At the r2SCAN ΔSCF level, an In atom (with a share of the trapped electrons; neighbours O at 2.05, 2.09, 2.15 and 2.23 Å; nearest metal In at 2.91 Å; 2.16 Å from the defect) at an O vacancy with one H 2.6 Å away (charge -1; as H on metal; the missing O was bonded to 3 In and 1 Ga; the metals nearest to the vacant site are In at 1.7 Å, Ga at 2.2 Å, In at 2.2 Å, Ga at 2.5 Å and Ga at 3.5 Å) in amorphous ternary oxide containing indium and gallium in a mole ratio of 2 to 1 (remark: not checked against measurements; a learned potential made the glass; metals trap two of the electrons, and in HSE06 such forms are almost never as stable as charge +1; without the cell's charged background, about 0.2 eV higher per unit of positive charge) shows an In 3d core-level shift (CLS) from the mean In binding energy in the pristine film of -0.42 eV.

At the LAK ΔSCF on r2SCAN geometries level, the nearest metal to an H on metal at an O vacancy holding one H (charge +1) in am-In2O3 (remark: not checked against measurements; a learned potential made the glass; without the cell's charged background, about 0.2 eV higher per unit of positive charge; some sites include a lasting rearrangement of the glass) shows an average In 3d chemical shift at 21 indium sites from the mean indium binding energy in the defect-free film of 0.21 eV, a lowest In 3d chemical shift from the mean indium binding energy in the defect-free film (21 sites where the atom is indium) of -0.16 eV, an In 3d BE shift vs. the defect-free film's In mean (highest of 21 sites occupied by In) of 0.64 eV, a mean In 3d binding-energy shift of the 8 sites coordinated by 4 O and 1 H, referenced to the mean for In in the defect-free film of 0.29 eV and a mean In 3d binding-energy shift of the 13 sites coordinated by 5 O and 1 H, referenced to the mean for In in the defect-free film of 0.16 eV.